single H2S molecule on freestanding graphene with a pore formed by removing two fused rings (ten carbons) and capping each of the 8 edge atoms with one H / r²SCAN+rVV10 (remark: a lower path may be missing) / zero-point energy correction at the permeation transition state relative to the free gas 0.059 eV